r2SCAN+rVV10 run on surface-hydroxylated m-HfO2(-111) (2.3 OH_t and 2.3 OH_br per nm²), surface O atom (bonded to 2 Hf, and to Mo of the adsorbate; 0.5 Å below the adsorbate-free surface's top heavy atom) beside intact adsorbed MoOCl4, coverage 0.76 per nm² (remark: partly dissociated, with a bond stretched by over 18%; a bond of the surface opens) finished: minimum O–Hf bond length = 2.20 angstrom, largest bonded O–Hf distance = 2.33 angstrom, bond length between surface O and adsorbate Mo = 1.84 angstrom